Computed values

Formula & Case & Theory & Remark & Result \\
\hline
the gas-phase ligand exchange WOF4 + SiH2Cl2 → WH(O)F3 + SiHCl2F & - & transition-state theory with Eckart tunneling on PBE0-D3(BJ)//ωB97X-D3(BJ) (ωB97X-V for some structures) & not checked against measurements & log10 of the rate constant in cm³ molecule⁻¹ s⁻¹ (100 °C, high-pressure limit) -25.3; log10 of the rate constant in cm³ molecule⁻¹ s⁻¹ (200 °C, high-pressure limit) -23.1; log10 of the rate constant in cm³ molecule⁻¹ s⁻¹ (300 °C, high-pressure limit) -21.6; log10 of the rate constant in cm³ molecule⁻¹ s⁻¹ (400 °C, high-pressure limit) -20.6 \\
the gas-phase ligand exchange SiF4 + SiH2I2 → SiF3I + SiH2FI & - & transition-state theory with Eckart tunneling on r2SCAN-D4//ωB97X-D3(BJ) & not checked against measurements & log10 of the rate constant in cm³ molecule⁻¹ s⁻¹ (100 °C, high-pressure limit) -36.8; log10 of the rate constant in cm³ molecule⁻¹ s⁻¹ (200 °C, high-pressure limit) -32.0; log10 of the rate constant in cm³ molecule⁻¹ s⁻¹ (300 °C, high-pressure limit) -28.9; log10 of the rate constant in cm³ molecule⁻¹ s⁻¹ (400 °C, high-pressure limit) -26.7 \\
the gas-phase protolysis Cu(P(CH3)3)Cp + HI → Cu(P(CH3)3)I + CpH & - & transition-state theory with Eckart tunneling on r2SCAN-D4//ωB97X-D3(BJ) & the same calculation in ωB97M-V missed its lab check on rates & log10 of the rate constant in cm³ molecule⁻¹ s⁻¹ (100 °C, high-pressure limit) -14.5; log10 of the rate constant in cm³ molecule⁻¹ s⁻¹ (200 °C, high-pressure limit) -14.4; log10 of the rate constant in cm³ molecule⁻¹ s⁻¹ (300 °C, high-pressure limit) -14.3; log10 of the rate constant in cm³ molecule⁻¹ s⁻¹ (400 °C, high-pressure limit) -14.2 \\
the gas-phase protolysis Ti(CH3)Cl3 + CH3CH(CH3)OH → Ti(CH3CH(CH3)O)(CH3)Cl2 + HCl & - & transition-state theory with Eckart tunneling on r2SCAN-D4//ωB97X-D3(BJ) & the same calculation in ωB97M-V missed its lab check on rates & log10 of the rate constant in cm³ molecule⁻¹ s⁻¹ (100 °C, high-pressure limit) -15.6; log10 of the rate constant in cm³ molecule⁻¹ s⁻¹ (200 °C, high-pressure limit) -15.6; log10 of the rate constant in cm³ molecule⁻¹ s⁻¹ (300 °C, high-pressure limit) -15.5; log10 of the rate constant in cm³ molecule⁻¹ s⁻¹ (400 °C, high-pressure limit) -15.5 \\
gas-phase reaction GeCl(OH)$_{3}$ + H$_{2}$O → Ge(OH)$_{4}$ + HCl & - & transition-state theory with Eckart tunneling on PW6B95-D3(BJ)//ωB97X-D3(BJ) & the same calculation in ωB97M-V missed its lab check on rates & log10 of the rate constant in cm³ molecule⁻¹ s⁻¹ (100 °C, high-pressure limit) -21.5; log10 of the rate constant in cm³ molecule⁻¹ s⁻¹ (200 °C, high-pressure limit) -20.1; log10 of the rate constant in cm³ molecule⁻¹ s⁻¹ (300 °C, high-pressure limit) -19.2; log10 of the rate constant in cm³ molecule⁻¹ s⁻¹ (400 °C, high-pressure limit) -18.5 \\
gas-phase oxidative addition WCp2 + Cl2 → WCp2Cl2 & - & transition-state theory with Eckart tunneling on r2SCAN-D4//ωB97X-D3(BJ) & the same calculation in ωB97M-V missed its lab check on rates; needs a change of spin, so may be far slower; overstated, as the saddle lies below the reactants; may be far slower at low pressure; strong spin-orbit coupling is left out & log10 of the rate constant in cm³ molecule⁻¹ s⁻¹ (100 °C, triplet path, high-pressure limit) -10.6; log10 of the rate constant in cm³ molecule⁻¹ s⁻¹ (200 °C, triplet path, high-pressure limit) -11.0; log10 of the rate constant in cm³ molecule⁻¹ s⁻¹ (300 °C, triplet path, high-pressure limit) -11.2; log10 of the rate constant in cm³ molecule⁻¹ s⁻¹ (400 °C, triplet path, high-pressure limit) -11.4 \\
CpMo(CO)2(allyl) + AlH(CH$_{3}$)$_{2}$ → CpMo(CO)2H + Al(CH$_{2}$CHCH$_{2}$)(CH$_{3}$)$_{2}$ exchange in the gas phase & - & transition-state theory with Eckart tunneling on r2SCAN-D4//ωB97X-D3(BJ) & not checked against measurements & log10 of the rate constant in cm³ molecule⁻¹ s⁻¹ (100 °C, high-pressure limit) -26.0; log10 of the rate constant in cm³ molecule⁻¹ s⁻¹ (200 °C, high-pressure limit) -22.7; log10 of the rate constant in cm³ molecule⁻¹ s⁻¹ (300 °C, high-pressure limit) -21.3; log10 of the rate constant in cm³ molecule⁻¹ s⁻¹ (400 °C, high-pressure limit) -20.4 \\
CrO$_{2}$Cl$_{2}$ + SiH$_{2}$I$_{2}$ → CrO$_{2}$ClI + SiH$_{2}$ClI (gas-phase ligand exchange) & - & transition-state theory with Eckart tunneling on PBE0-D3(BJ)//ωB97X-D3(BJ) & not checked against measurements & log10 of the rate constant in cm³ molecule⁻¹ s⁻¹ (100 °C, high-pressure limit) -28.5; log10 of the rate constant in cm³ molecule⁻¹ s⁻¹ (200 °C, high-pressure limit) -25.7; log10 of the rate constant in cm³ molecule⁻¹ s⁻¹ (300 °C, high-pressure limit) -23.8; log10 of the rate constant in cm³ molecule⁻¹ s⁻¹ (400 °C, high-pressure limit) -22.5 \\
the gas-phase silylation MoO2(acac)2 + SiH2Cl2 → MoO2(SiHCl2)(acac) + Hacac & Hacac: acetylacetone (enol), acac: acetylacetonate & transition-state theory with Eckart tunneling on r2SCAN-D4//ωB97X-D3(BJ) & not checked against measurements & log10 of the rate constant in cm³ molecule⁻¹ s⁻¹ (100 °C, high-pressure limit) -41.8; log10 of the rate constant in cm³ molecule⁻¹ s⁻¹ (200 °C, high-pressure limit) -36.2; log10 of the rate constant in cm³ molecule⁻¹ s⁻¹ (300 °C, high-pressure limit) -32.6; log10 of the rate constant in cm³ molecule⁻¹ s⁻¹ (400 °C, high-pressure limit) -30.0 \\
gas-phase insertion Ru(CH3)Cp(CO)2 + SiF2 → Ru(SiF2CH3)Cp(CO)2 & - & transition-state theory with Eckart tunneling on r2SCAN-D4//ωB97X-D3(BJ) & the same calculation in ωB97M-V missed its lab check on rates; one step's saddle wasn't found in DFT; may be far slower at low pressure & log10 of the rate constant in cm³ molecule⁻¹ s⁻¹ (100 °C, high-pressure limit) -22.5; log10 of the rate constant in cm³ molecule⁻¹ s⁻¹ (200 °C, high-pressure limit) -20.8; log10 of the rate constant in cm³ molecule⁻¹ s⁻¹ (300 °C, high-pressure limit) -19.7; log10 of the rate constant in cm³ molecule⁻¹ s⁻¹ (400 °C, high-pressure limit) -18.9 \\
the gas-phase silylation GeH4 + SiH2Cl2 → GeH3SiHCl2 + H2 & - & transition-state theory with Eckart tunneling on CCSD(T)//ωB97X-D3(BJ) & not checked against measurements; its basis overbinds saddles with such heavy atoms, so the barrier is probably too low & log10 of the rate constant in cm³ molecule⁻¹ s⁻¹ (100 °C, high-pressure limit) -50.7; log10 of the rate constant in cm³ molecule⁻¹ s⁻¹ (200 °C, high-pressure limit) -42.8; log10 of the rate constant in cm³ molecule⁻¹ s⁻¹ (300 °C, high-pressure limit) -37.5; log10 of the rate constant in cm³ molecule⁻¹ s⁻¹ (400 °C, high-pressure limit) -33.8 \\
AlH(CH$_{3}$)$_{2}$ + GeH$_{4}$ → AlH$_{2}$(CH$_{3}$) + GeH$_{3}$CH$_{3}$ (gas-phase ligand exchange) & - & transition-state theory with Eckart tunneling on PW6B95-D3(BJ)//ωB97X-D3(BJ) & not checked against measurements & log10 of the rate constant in cm³ molecule⁻¹ s⁻¹ (100 °C, high-pressure limit) -29.0; log10 of the rate constant in cm³ molecule⁻¹ s⁻¹ (200 °C, high-pressure limit) -25.8; log10 of the rate constant in cm³ molecule⁻¹ s⁻¹ (300 °C, high-pressure limit) -23.6; log10 of the rate constant in cm³ molecule⁻¹ s⁻¹ (400 °C, high-pressure limit) -22.1 \\
the gas-phase protolysis GeCl3OH + H2O → GeCl2(OH)2 + HCl & - & transition-state theory with Eckart tunneling on PW6B95-D3(BJ)//ωB97X-D3(BJ) & the same calculation in ωB97M-V missed its lab check on rates & log10 of the rate constant in cm³ molecule⁻¹ s⁻¹ (100 °C, high-pressure limit) -24.6; log10 of the rate constant in cm³ molecule⁻¹ s⁻¹ (200 °C, high-pressure limit) -22.4; log10 of the rate constant in cm³ molecule⁻¹ s⁻¹ (300 °C, high-pressure limit) -21.0; log10 of the rate constant in cm³ molecule⁻¹ s⁻¹ (400 °C, high-pressure limit) -19.9 \\
the gas-phase protolysis TiH(CH3)Cp2 + H2 → TiH2Cp2 + CH4 & - & transition-state theory with Eckart tunneling on ωB97M-V//ωB97X-D3(BJ) & this method missed its lab check on rates; part of the path wasn't followed, so the barrier may be higher & log10 of the rate constant in cm³ molecule⁻¹ s⁻¹ (100 °C, high-pressure limit) -20.1; log10 of the rate constant in cm³ molecule⁻¹ s⁻¹ (200 °C, high-pressure limit) -18.7; log10 of the rate constant in cm³ molecule⁻¹ s⁻¹ (300 °C, high-pressure limit) -17.8; log10 of the rate constant in cm³ molecule⁻¹ s⁻¹ (400 °C, high-pressure limit) -17.2 \\
gas-phase protolysis MoHCp(CO)3 + HI → MoHI(CO)3 + CpH & - & transition-state theory with Eckart tunneling on PBE0-D3(BJ)//ωB97X-D3(BJ) & the same calculation in ωB97M-V missed its lab check on rates & log10 of the rate constant in cm³ molecule⁻¹ s⁻¹ (100 °C, high-pressure limit) -31.6; log10 of the rate constant in cm³ molecule⁻¹ s⁻¹ (200 °C, high-pressure limit) -27.8; log10 of the rate constant in cm³ molecule⁻¹ s⁻¹ (300 °C, high-pressure limit) -25.3; log10 of the rate constant in cm³ molecule⁻¹ s⁻¹ (400 °C, high-pressure limit) -23.5 \\
gas-phase ligand exchange Rh(MeCp)(chd) + Al(CH3)3 → Rh(CH3)(chd) + Al(MeCp)(CH3)2 & chd: 1,3-cyclohexadiene & transition-state theory with Eckart tunneling on r2SCAN-D4//ωB97X-D3(BJ) & not checked against measurements; in ωB97M-V at 300 °C it's limited by the products' separation, so only an upper bound & log10 of the rate constant in cm³ molecule⁻¹ s⁻¹ (100 °C, high-pressure limit) -34.0; log10 of the rate constant in cm³ molecule⁻¹ s⁻¹ (200 °C, high-pressure limit) -28.5; log10 of the rate constant in cm³ molecule⁻¹ s⁻¹ (300 °C, high-pressure limit) -24.9; log10 of the rate constant in cm³ molecule⁻¹ s⁻¹ (400 °C, high-pressure limit) -22.4 \\
oxidative addition reaction IrCl₃ + CH₃CH₂I → Ir(C₂H₅)Cl₃I in the gas phase & - & transition-state theory with Eckart tunneling on ωB97M-V//ωB97X-D3(BJ) & this method missed its lab check on rates; part of the path wasn't followed, so the barrier may be higher; needs a change of spin, so may be far slower; another path, which needs no crossing of spins, may set the rate; overstated, as the saddle lies below the reactants; may be far slower at low pressure; strong spin-orbit coupling is left out; backside and radical paths weren't searched & log10 of the rate constant in cm³ molecule⁻¹ s⁻¹ (100 °C, singlet path, high-pressure limit) -15.1; log10 of the rate constant in cm³ molecule⁻¹ s⁻¹ (200 °C, singlet path, high-pressure limit) -15.3; log10 of the rate constant in cm³ molecule⁻¹ s⁻¹ (300 °C, singlet path, high-pressure limit) -15.3; log10 of the rate constant in cm³ molecule⁻¹ s⁻¹ (400 °C, singlet path, high-pressure limit) -15.4 \\
gas-phase reaction Ti(OH)$_{3}$F + H$_{2}$O → Ti(OH)$_{4}$ + HF & - & transition-state theory with Eckart tunneling on r2SCAN-D4//ωB97X-D3(BJ) & the same calculation in ωB97M-V missed its lab check on rates & log10 of the rate constant in cm³ molecule⁻¹ s⁻¹ (100 °C, high-pressure limit) -17.7; log10 of the rate constant in cm³ molecule⁻¹ s⁻¹ (200 °C, high-pressure limit) -16.7; log10 of the rate constant in cm³ molecule⁻¹ s⁻¹ (300 °C, high-pressure limit) -16.1; log10 of the rate constant in cm³ molecule⁻¹ s⁻¹ (400 °C, high-pressure limit) -15.8 \\
gas-phase silylation Ni(CH2CHCH2)Cp + Si2Cl6 → Ni(SiCl3)Cp + SiCl3CH2CHCH2 & - & transition-state theory with Eckart tunneling on r2SCAN-D4//ωB97X-D3(BJ) & not checked against measurements; needs a change of spin, so may be far slower; another path, which needs no crossing of spins, may set the rate; a far lower saddle may exist & log10 of the rate constant in cm³ molecule⁻¹ s⁻¹ (100 °C, triplet path, high-pressure limit) -34.0; log10 of the rate constant in cm³ molecule⁻¹ s⁻¹ (200 °C, triplet path, high-pressure limit) -30.0; log10 of the rate constant in cm³ molecule⁻¹ s⁻¹ (300 °C, triplet path, high-pressure limit) -27.3; log10 of the rate constant in cm³ molecule⁻¹ s⁻¹ (400 °C, triplet path, high-pressure limit) -25.4 \\
gas-phase reaction Al(CH$_{3}$)$_{2}$Cl + CH$_{3}$CH$_{2}$OH → Al(CH$_{3}$CH$_{2}$O)(CH$_{3}$)Cl + CH$_{4}$ & - & transition-state theory with Eckart tunneling on PBE0-D3(BJ)//ωB97X-D3(BJ) & the same calculation in ωB97M-V missed its lab check on rates; overstated, as the saddle lies below the reactants & log10 of the rate constant in cm³ molecule⁻¹ s⁻¹ (100 °C, high-pressure limit) -11.0; log10 of the rate constant in cm³ molecule⁻¹ s⁻¹ (200 °C, high-pressure limit) -11.9; log10 of the rate constant in cm³ molecule⁻¹ s⁻¹ (300 °C, high-pressure limit) -12.4; log10 of the rate constant in cm³ molecule⁻¹ s⁻¹ (400 °C, high-pressure limit) -12.7 \\
gas-phase protolysis Ir(CH2CHCHCH2)Cp + HI → Ir(CH2CHCHCH2)I + CpH & - & transition-state theory with Eckart tunneling on ωB97M-V//ωB97X-D3(BJ) & this method missed its lab check on rates & log10 of the rate constant in cm³ molecule⁻¹ s⁻¹ (100 °C, high-pressure limit) -28.2; log10 of the rate constant in cm³ molecule⁻¹ s⁻¹ (200 °C, high-pressure limit) -25.1; log10 of the rate constant in cm³ molecule⁻¹ s⁻¹ (300 °C, high-pressure limit) -23.0; log10 of the rate constant in cm³ molecule⁻¹ s⁻¹ (400 °C, high-pressure limit) -21.6 \\
gas-phase reaction MoCl$_{2}$F$_{4}$ + HCl → MoCl$_{3}$F$_{3}$ + HF & - & transition-state theory with Eckart tunneling on PW6B95-D3(BJ)//ωB97X-D3(BJ) & the same calculation in ωB97M-V missed its lab check on rates & log10 of the rate constant in cm³ molecule⁻¹ s⁻¹ (100 °C, high-pressure limit) -25.3; log10 of the rate constant in cm³ molecule⁻¹ s⁻¹ (200 °C, high-pressure limit) -22.9; log10 of the rate constant in cm³ molecule⁻¹ s⁻¹ (300 °C, high-pressure limit) -21.2; log10 of the rate constant in cm³ molecule⁻¹ s⁻¹ (400 °C, high-pressure limit) -20.0 \\
the gas-phase protolysis WO2Cl2 + CH3SH → WO2(CH3S)Cl + HCl & - & transition-state theory with Eckart tunneling on PBE0-D3(BJ)//ωB97X-D3(BJ) & the same calculation in ωB97M-V missed its lab check on rates & log10 of the rate constant in cm³ molecule⁻¹ s⁻¹ (100 °C, high-pressure limit) -20.4; log10 of the rate constant in cm³ molecule⁻¹ s⁻¹ (200 °C, high-pressure limit) -19.2; log10 of the rate constant in cm³ molecule⁻¹ s⁻¹ (300 °C, high-pressure limit) -18.3; log10 of the rate constant in cm³ molecule⁻¹ s⁻¹ (400 °C, high-pressure limit) -17.7 \\
the gas-phase protolysis SiH2Cl2 + CH3CH2OH → SiHCl2OCH2CH3 + H2 & - & transition-state theory with Eckart tunneling on CCSD(T)//ωB97X-D3(BJ) & the same calculation in ωB97M-V missed its lab check on rates & log10 of the rate constant in cm³ molecule⁻¹ s⁻¹ (100 °C, high-pressure limit) -30.5; log10 of the rate constant in cm³ molecule⁻¹ s⁻¹ (200 °C, high-pressure limit) -27.3; log10 of the rate constant in cm³ molecule⁻¹ s⁻¹ (300 °C, high-pressure limit) -25.2; log10 of the rate constant in cm³ molecule⁻¹ s⁻¹ (400 °C, high-pressure limit) -23.6 \\
GeH$_{2}$Cl$_{2}$ + AlH$_{3}$ → GeH$_{3}$Cl + AlH$_{2}$Cl (gas-phase ligand exchange) & - & transition-state theory with Eckart tunneling on PW6B95-D3(BJ)//ωB97X-D3(BJ) & not checked against measurements; overstated, as the saddle lies below the reactants & log10 of the rate constant in cm³ molecule⁻¹ s⁻¹ (100 °C, high-pressure limit) -11.0; log10 of the rate constant in cm³ molecule⁻¹ s⁻¹ (200 °C, high-pressure limit) -11.5; log10 of the rate constant in cm³ molecule⁻¹ s⁻¹ (300 °C, high-pressure limit) -11.8; log10 of the rate constant in cm³ molecule⁻¹ s⁻¹ (400 °C, high-pressure limit) -11.9 \\
the gas-phase protolysis Al(C2H5)(CH3O)2 + CH3OH → Al(CH3O)3 + C2H6 & - & transition-state theory with Eckart tunneling on PBE0-D3(BJ)//ωB97X-D3(BJ) & the same calculation in ωB97M-V missed its lab check on rates; overstated, as the saddle lies below the reactants & log10 of the rate constant in cm³ molecule⁻¹ s⁻¹ (100 °C, high-pressure limit) -12.1; log10 of the rate constant in cm³ molecule⁻¹ s⁻¹ (200 °C, high-pressure limit) -12.6; log10 of the rate constant in cm³ molecule⁻¹ s⁻¹ (300 °C, high-pressure limit) -13.0; log10 of the rate constant in cm³ molecule⁻¹ s⁻¹ (400 °C, high-pressure limit) -13.2 \\
the gas-phase protolysis NbCp(CO)4 + CH3OH → Nb(CH3O)(CO)4 + CpH & - & transition-state theory with Eckart tunneling on r2SCAN-D4//ωB97X-D3(BJ) & the same calculation in ωB97M-V missed its lab check on rates & log10 of the rate constant in cm³ molecule⁻¹ s⁻¹ (100 °C, high-pressure limit) -27.7; log10 of the rate constant in cm³ molecule⁻¹ s⁻¹ (200 °C, high-pressure limit) -25.0; log10 of the rate constant in cm³ molecule⁻¹ s⁻¹ (300 °C, high-pressure limit) -23.1; log10 of the rate constant in cm³ molecule⁻¹ s⁻¹ (400 °C, high-pressure limit) -21.8 \\
SnH$_{2}$Cl$_{2}$ + BH$_{3}$ → SnH$_{3}$Cl + BH$_{2}$Cl (gas-phase ligand exchange) & - & transition-state theory with Eckart tunneling on ωB97M-V//ωB97X-D3(BJ) & not checked against measurements; overstated, as the saddle lies below the reactants & log10 of the rate constant in cm³ molecule⁻¹ s⁻¹ (100 °C, high-pressure limit) -14.1; log10 of the rate constant in cm³ molecule⁻¹ s⁻¹ (200 °C, high-pressure limit) -13.9; log10 of the rate constant in cm³ molecule⁻¹ s⁻¹ (300 °C, high-pressure limit) -13.7; log10 of the rate constant in cm³ molecule⁻¹ s⁻¹ (400 °C, high-pressure limit) -13.6 \\
Al(N(CH$_{3}$)$_{2}$)3 + O → Al(CH$_{3}$NCH$_{2}$)(N(CH$_{3}$)$_{2}$)2 + OH in the gas phase & - & transition-state theory with Eckart tunneling on r2SCAN-D4//ωB97X-D3(BJ) & in ωB97M-V at 300 °C it's limited by collisions, so only an upper bound; overstated, as the saddle lies below the reactants; the pair may be trapped as a complex & log10 of the rate constant in cm³ molecule⁻¹ s⁻¹ (100 °C, high-pressure limit) -9.2; log10 of the rate constant in cm³ molecule⁻¹ s⁻¹ (200 °C, high-pressure limit) -9.2; log10 of the rate constant in cm³ molecule⁻¹ s⁻¹ (300 °C, high-pressure limit) -9.1; log10 of the rate constant in cm³ molecule⁻¹ s⁻¹ (400 °C, high-pressure limit) -9.1 \\
the gas-phase protolysis SiBr3I + HI → SiBr2I2 + HBr & - & transition-state theory with Eckart tunneling on r2SCAN-D4//ωB97X-D3(BJ) & the same calculation in ωB97M-V missed its lab check on rates & log10 of the rate constant in cm³ molecule⁻¹ s⁻¹ (100 °C, high-pressure limit) -35.1; log10 of the rate constant in cm³ molecule⁻¹ s⁻¹ (200 °C, high-pressure limit) -30.5; log10 of the rate constant in cm³ molecule⁻¹ s⁻¹ (300 °C, high-pressure limit) -27.4; log10 of the rate constant in cm³ molecule⁻¹ s⁻¹ (400 °C, high-pressure limit) -25.2 \\
protolysis MoOCl$_{3}$ + HN(CH$_{3}$)$_{2}$ → MoO(N(CH$_{3}$)$_{2}$)Cl$_{2}$ + HCl (gas phase) & - & transition-state theory with Eckart tunneling on PW6B95-D3(BJ)//ωB97X-D3(BJ) & the same calculation in ωB97M-V missed its lab check on rates; the pair may be trapped as a complex & log10 of the rate constant in cm³ molecule⁻¹ s⁻¹ (100 °C, high-pressure limit) -18.1; log10 of the rate constant in cm³ molecule⁻¹ s⁻¹ (200 °C, high-pressure limit) -17.5; log10 of the rate constant in cm³ molecule⁻¹ s⁻¹ (300 °C, high-pressure limit) -17.0; log10 of the rate constant in cm³ molecule⁻¹ s⁻¹ (400 °C, high-pressure limit) -16.7 \\
CuCl + GeH$_{3}$ → Cu + GeH$_{3}$Cl abstraction channel in the gas phase & - & transition-state theory with Eckart tunneling on PBE0-D3(BJ)//ωB97X-D3(BJ) & not checked against measurements; overstated, as the saddle lies below the reactants & log10 of the rate constant in cm³ molecule⁻¹ s⁻¹ (100 °C, high-pressure limit) -9.5; log10 of the rate constant in cm³ molecule⁻¹ s⁻¹ (200 °C, high-pressure limit) -9.4; log10 of the rate constant in cm³ molecule⁻¹ s⁻¹ (300 °C, high-pressure limit) -9.4; log10 of the rate constant in cm³ molecule⁻¹ s⁻¹ (400 °C, high-pressure limit) -9.5 \\